Calculated properties

compound; system; theory; remark; quadrupole coupling C_Q of ¹⁷O [MHz]
amorphous InGaZnO4 with a low mass density of 5.24 g cm⁻³; O atom (bonded to 2 In and 2 Zn at 2.03 to 2.29 Å), defect-free, quenched sample 5; r2SCAN with semicore states; "such values missed their lab check; a learned potential made the glass"; -1.91